DFT results

With r²SCAN, we obtain for Mg3Ni2 (P4_132, no. 213) a compression modulus of 82 GPa.
With r2SCAN+rVV10, we obtain for (SF6)(F2) (P-1, no. 2) a compression modulus of 10 GPa.
Calculations on Ba4Nb9O16 (I4/mmm, no. 139) with r²SCAN yield a compression modulus of 178 GPa.
Calculations on LaMgIn (P-62m, no. 189) with r²SCAN yield a compression modulus of 49 GPa.
Calculations on CsBa12O12 (Fmmm, no. 69) with r2SCAN+rVV10 yield a compression modulus of 28 GPa.
With r²SCAN, we obtain for Mg3Hf5O13 (R-3, no. 148) a compression modulus of 191 GPa.
With r²SCAN, we obtain for Ca2AuC8 (R-3m, no. 166) a compression modulus of 100 GPa.
Calculations on Ni3Pt13Cu2 (P31m, no. 157) with r²SCAN yield a compression modulus of 242 GPa.